DFT results

compound & space group & system & theory & remark & result \\
\hline
Y$_2$Ga & I4/mmm & - & r2SCAN meta-GGA & - & density of states within about 0.2 eV of the Fermi level 0.785 states/eV per atom; mean Fermi velocity 3.220 10⁵ m/s; Drude plasma energy (mean over directions) 3.352 eV; Drude plasma energy (in the basal plane) 3.793 eV; Drude plasma energy (along c) 2.221 eV; resistivity times mean free path, ρλ (mean over directions) 18.86 10⁻¹⁶ Ω m² \\
InGaTlSb$_3$ & Cc & - & r2SCAN meta-GGA & - & lowest optical phonon at the zone centre (negative if imaginary) 29.57 cm⁻¹ \\
YNbO4 & P2/c & on the lattice of InNbO4 & G0W0+BSE & - & binding energy of the lowest direct exciton 0.839 eV; refractive index at 589 nm with excitons 2.215 \\
ordered Ga$_{0.5}$Al$_{0.5}$N & P4/mmm & - & HSE06 hybrid DFT & - & calculated smallest direct gap 3.728 eV \\
Al4PAsSb2 & I-4 & - & r2SCAN meta-GGA & - & volume 25.3 Å³/atom \\
KNbO$_3$ & Amm2 & (001)-plane biaxial strain: +1.2% & revTPSS & - & energy relative to the unstrained cell 3.275 meV/atom; mean in-plane stress, positive in tension 3.736 GPa \\
ordered Ga$_{0.75}$Al$_{0.25}$P$_{0.25}$As$_{0.75}$ & Pmm2 & - & r2SCAN meta-GGA & - & formation energy -0.52 eV/atom \\
Cd$_3$STe$_2$ & P$\bar{3}$m1 & lattice fixed to that of Ca$_3$STe$_2$ & vdW-DF-cx & - & calculated band gap 0.00 eV \\
HfPt$_2$Se$_5$Te & P3m1 & - & vdW-DF3-opt2 & - & density of states within about 0.2 eV of the Fermi level 0.252 states/eV per atom \\
B2 RhAl & Pm-3m & -1% biaxial strain in the (110) plane & CHGNet 0.3.0 (machine-learned potential) & - & energy relative to the unstrained cell 1.855 meV/atom; mean in-plane stress, positive in tension -2.238 GPa \\
CGe & Pmm2 & - & r2SCAN meta-GGA & - & volume 12.3 Å³/atom \\
ordered Mg$_{0.2}$Zn$_{0.8}$S$_{0.6}$Te$_{0.4}$ & Imm2 & -1% uniaxial strain parallel to [100] & DFT (PBEsol) & doubtful & static dielectric constant 9.9 \\
Ni$_3$In$_2$Ge & P6/mmm & - & DFT (PBEsol) & - & bulk modulus 130 GPa \\
BaMg$_2$P$_2$O$_8$ & R$\bar{3}$ & - & DFT (PBEsol) & - & calculated smallest direct gap 5.490 eV \\
HfV$_3$C$_4$ & Pmm2 & - & DFT (PBEsol) & - & density of states within about 0.2 eV of the Fermi level 0.550 states/eV per atom; shear modulus (Hill average) 61.93 GPa; Young's modulus (Hill average) 168.8 GPa; Poisson's ratio (Hill average) 0.363; longitudinal speed of sound in a polycrystal 6.639 km/s; transverse speed of sound in a polycrystal 3.082 km/s \\
ordered AlP$_{0.5}$As$_{0.25}$Sb$_{0.25}$ & I$\bar{4}$2m & - & GFN1-xTB (tight binding) & - & shear modulus (Hill average) 29.67 GPa; Young's modulus (Hill average) 77.95 GPa; elastic constant C11 96.93 GPa; elastic constant C12 57.97 GPa; elastic constant C13 55.67 GPa; elastic constant C33 94.50 GPa \\